formula, symmetry, theory, result
KPtAgH6, P312, r2SCAN shifted to the HSE06 gap, no(589 nm) 2.15; nc(589 nm) 1.86
monoclinic Ag3PdSc3O8, "C2/m, no. 12", r2SCAN shifted to the HSE06 gap, index of refraction at 589 nm for light polarized 21° from the c-axis 2.33; index of refraction at 589 nm along a principal axis tilted 13° from a 2.48; real part of the refractive index for E ∥ b at 589 nm 2.51
MoO2F2, Pmc21, r2SCAN+rVV10 shifted to the HSE06 gap, refractive index for 589 nm light polarised parallel to the a-axis 1.63; real part of the refractive index for E ∥ b at 589 nm 1.84; nc(589 nm) 1.84
monoclinic LaGaSe2, "Pm, no. 6", r2SCAN+rVV10 shifted to the HSE06 gap, index of refraction at 589 nm for light polarized 4° from the c-axis 4.01; refractive index at 589 nm nearly normal to the bc plane 4.18; real part of the refractive index for E ∥ b at 589 nm 4.75
triclinic LiTi2I6, "P-1, no. 2", r2SCAN+U+rVV10 shifted to the HSE06 gap, index of refraction at 589 nm along a principal axis tilted 20° from a 2.25; refractive index at 589 nm for light polarized at 16° to b 2.37; index of refraction at 589 nm for light polarized 31° from the c-axis 2.46
olivine MgNiSiO4, -, r2SCAN+U shifted to the HSE06 gap, refractive index for 589 nm light polarised parallel to the a-axis 1.71; real part of the refractive index for E ∥ b at 589 nm 1.74; nc(589 nm) 1.77
rhombohedral MgCoMn3O8, "R-3m, no. 166", r2SCAN+U shifted to the HSE06 gap, no(589 nm) 2.55; nc(589 nm) 2.24
triclinic C22H24CuN6O10, "P-1, no. 2", r2SCAN+rVV10 shifted to the HSE06 gap, index of refraction at 589 nm for light polarized 25° from the c-axis 1.51; refractive index at 589 nm for light polarized at 25° to b 1.74; index of refraction at 589 nm along a principal axis tilted 47° from a 1.80
Cs2CeGdS4, P-3m1, r2SCAN+rVV10 shifted to the HSE06 gap, no(589 nm) 2.11; nc(589 nm) 2.04
monoclinic Mn(SeO3)2, "P21/c, no. 14", r2SCAN+U shifted to the HSE06 gap, "real part of the refractive index for E ∥ b at 589 nm 2.15; n (λ = 589 nm, E nearly ⊥ ab) 2.15; index of refraction at 589 nm along a principal axis tilted 3° from a 2.30"
tetragonal Ag2GaAlTe4, "I-4, no. 82", r2SCAN+rVV10 shifted to the HSE06 gap, no(589 nm) 3.42; nc(589 nm) 3.39
Ba2Zn3As2O2, I4/mmm, r2SCAN shifted to the HSE06 gap, no(589 nm) 3.09; nc(589 nm) 3.31
monoclinic RuTa2(P2O7)3, "P21/c, no. 14", r2SCAN shifted to the HSE06 gap, index of refraction at 589 nm for light polarized perpendicular to the ab-plane 0.04; real part of the refractive index for E ∥ b at 589 nm 1.35; refractive index for 589 nm light polarised parallel to the a-axis 1.45
thortveitite-type Zn2V2O7, -, r2SCAN shifted to the HSE06 gap, "index of refraction at 589 nm along a principal axis tilted 5° from a 2.21; n (λ = 589 nm, E nearly ⊥ ab) 2.30; real part of the refractive index for E ∥ b at 589 nm 2.32"
rhombohedral CaAgTeBr, "R-3m, no. 166", r2SCAN+rVV10 shifted to the HSE06 gap, no(589 nm) 2.55; nc(589 nm) 2.58
olivine-type CaYGaO4, -, r2SCAN shifted to the HSE06 gap, refractive index for 589 nm light polarised parallel to the a-axis 1.82; real part of the refractive index for E ∥ b at 589 nm 1.83; nc(589 nm) 1.83
monoclinic IrF3, "C2/m, no. 12", r2SCAN+rVV10 shifted to the HSE06 gap, index of refraction at 589 nm for light polarized perpendicular to the ab-plane 1.68; refractive index for 589 nm light polarised parallel to the a-axis 1.85; real part of the refractive index for E ∥ b at 589 nm 1.85
C8H10Cl3PTi, P-1, r2SCAN+rVV10 shifted to the HSE06 gap, index of refraction at 589 nm for light polarized 51° from the c-axis 1.93; index of refraction at 589 nm for light polarized 39° from the c-axis 1.98; index of refraction at 589 nm along a principal axis tilted 33° from a 2.03
monoclinic Ba2Sn(OH)8, "P21/c, no. 14", r2SCAN shifted to the HSE06 gap, real part of the refractive index for E ∥ b at 589 nm 1.66; index of refraction at 589 nm for light polarized 28° from the c-axis 1.67; index of refraction at 589 nm along a principal axis tilted 52° from a 1.68
orthorhombic VIrP, "Pnma, no. 62", r2SCAN shifted to the HSE06 gap, refractive index for 589 nm light polarised parallel to the a-axis 4.55; real part of the refractive index for E ∥ b at 589 nm 5.04; nc(589 nm) 5.57
La2ZrN2S2, I4/mmm, r2SCAN shifted to the HSE06 gap, no(589 nm) 2.88; nc(589 nm) 3.02
triclinic KInPuCl5, "P-1, no. 2", r2SCAN+rVV10 shifted to the HSE06 gap, nc(589 nm) 1.77; index of refraction at 589 nm along a principal axis tilted 3° from a 1.77; principal refractive index at 589 nm approximately along b* 1.79
triclinic C10H11N3O2, "P-1, no. 2", r2SCAN+rVV10 shifted to the HSE06 gap, index of refraction at 589 nm along a principal axis tilted 39° from a 1.53; refractive index at 589 nm for light polarized at 27° to b 2.19; index of refraction at 589 nm for light polarized 17° from the c-axis 3.54
orthorhombic Cs2La2Ti3O10, "Fmm2, no. 42", r2SCAN shifted to the HSE06 gap, refractive index for 589 nm light polarised parallel to the a-axis 2.15; real part of the refractive index for E ∥ b at 589 nm 2.20; nc(589 nm) 2.15
monoclinic RbKTl2I4, "P2/m, no. 10", r2SCAN shifted to the HSE06 gap+SOC, index of refraction at 589 nm for light polarized perpendicular to the ab-plane 2.12; real part of the refractive index for E ∥ b at 589 nm 2.14; refractive index for 589 nm light polarised parallel to the a-axis 2.14
triclinic C18H10Cl2N2O, "P-1, no. 2", r2SCAN+rVV10 shifted to the HSE06 gap, refractive index at 589 nm for light polarized at 38° to b 1.70; index of refraction at 589 nm for light polarized 25° from the c-axis 1.94; index of refraction at 589 nm along a principal axis tilted 33° from a 1.94
tetragonal Cs4FeSe4, "P42/nmc, no. 137", r2SCAN+rVV10 shifted to the HSE06 gap, no(589 nm) 2.83; nc(589 nm) 1.91
RaHfTeO6, P-31c, r2SCAN shifted to the HSE06 gap, no(589 nm) 1.86; nc(589 nm) 1.80
triclinic C22H12MnO8, "P-1, no. 2", r2SCAN+rVV10 shifted to the HSE06 gap, index of refraction at 589 nm along a principal axis tilted 45° from a 1.62; refractive index at 589 nm for light polarized at 44° to b 1.91; refractive index at 589 nm for light polarized at 46° to b 2.17
orthorhombic SrCuScSe3, "Cmcm, no. 63", r2SCAN shifted to the HSE06 gap, refractive index for 589 nm light polarised parallel to the a-axis 3.03; real part of the refractive index for E ∥ b at 589 nm 2.91; nc(589 nm) 3.11
orthorhombic AcBrF2, "Cmcm, no. 63", r2SCAN shifted to the HSE06 gap, refractive index for 589 nm light polarised parallel to the a-axis 1.76; real part of the refractive index for E ∥ b at 589 nm 1.85; nc(589 nm) 1.72
ReGaSi, P4/nmm, r2SCAN shifted to the HSE06 gap, no(589 nm) 4.44; nc(589 nm) 5.90